DFT results

Na₂AgInF₆ [R3] / r2SCAN / splitting of the top two valence bands: 0.00 eV
ZrAuSn₂ [P4/mmm] / r2SCAN / DOS at the Fermi level (SOC included): 0.48 per eV per atom
Rb4NpF10 [I4/m] / r2SCAN / calculated minimum direct energy gap: 0.10 eV / calculated band gap with SOC: 0.08 eV
HoCoSi₂ [Cmcm] / r2SCAN / elastic constant C44: 81.7 GPa / elastic constant C55: 51.5 GPa / elastic constant C66: 69.7 GPa